Calculated properties

When RhAlBr6 (C2, #5) is calculated with rVV10 (remark: doubtful), the electron effective mass is 1.44 m0.
When ordered AlP0.4As0.6 (I-4m2, #119) (-2% (110) biaxial strain) is calculated with PBEsol, the elastic strain energy is 6.526 meV per atom and the mean biaxial stress (tension positive) is -2.446 GPa.
We ran WC on C15 TiCo2 (Fd-3m, #227) and found that its density of states within about 0.2 eV of the Fermi energy is 1.388 states/eV per atom.
We ran r2SCAN+SOC on Cs2PdClBr3 (Amm2, #38) and found that its calculated minimum vertical band gap is 1.624 eV.